With r2SCAN shifted to the HSE06 gap, we obtain for Ac3B2LiO8 [P-3m1, #164] a n_o(589 nm) of 1.96 and an index of refraction along c at a wavelength of 589 nm of 2.00.